Computed values

FeCo<sub>5</sub>Ga<sub>4</sub> (space group P4/mmm); r2SCAN meta-GGA; bulk elastic modulus: 186 GPa
InSbS3 (space group R3m); r2SCAN+rVV10; magnetic moment: 0.0 Bohr magnetons per atom
Lu<sub>3</sub>Ga<sub>2</sub>Al<sub>3</sub>O<sub>12</sub> (space group Ia-3d); r2SCANh; high-frequency dielectric constant ε<sub>∞</sub>: 3.48; min ω<sub>opt</sub>(Γ): 84 cm^-1; wavenumber of the highest vibrational mode at the Brillouin zone center with TO–LO splitting: 868 cm^-1
Mg<sub>3</sub>CdTe<sub>4</sub> (space group Pmn2<sub>1</sub>); HSE06 hybrid DFT; cell volume per atom: 34 Å^3/atom